We ran r2SCAN+rVV10 on the (11-20) surface of MgZnBeTe3 (P61) and found that its surface energy is 0.43 J/m².
When W2MoAu2Si5 (Pmmn) is calculated with DFT (r2SCAN), the net moment is 0.00 μB per atom.
We ran DFT (r2SCAN) on tetragonal Ru3Ta2La (P4/mmm) and found that its volume is 17.9 Å³ per atom.
We ran DFT (r2SCAN) on the (113) tetragonal Co5Ti surface (P4/mmm) and found that its surface energy is 2.41 J/m².
We ran RPA on RPBE's orbitals, for r2SCAN's lowest face on half-Heusler NiMgSb and found that its surface energy by the RPA is 1.16 J/m².
When orthorhombic Cu2Ba3LiSe3F3 (Pmmn) is calculated with hybrid DFT (HSE06), the calculated band gap is 3.02 eV.
We ran DFT (r2SCAN) on trigonal Ir16Y7LiO48 (P31m) (remark: the magnetic order is undecided) and found that its largest atomic moment is 0.69 μB, its magnetisation is 0.03 T and its lead of parallel spins over the best other order is -7 meV per magnetic atom.
We ran G0W0 from r2SCAN on cubic ordered Mg0.75Zn0.25O (Pm-3m) and found that its calculated excess of the least direct gap over the band gap by G0W0, before the exciton is 1.28 eV.